Calculated properties

1. GdFe2 (space group F-43m): LDA (VWN) density of states within about 0.2 eV of the Fermi level 1.051 states/eV per atom, spin polarisation near the Fermi level -9.05 %, largest spin moment on one atom 7.125 μB
2. V3Mo (space group Immm): HISS density of states within about 0.2 eV of the Fermi level 0.978 states/eV per atom, mean Fermi velocity 4.318 10⁵ m/s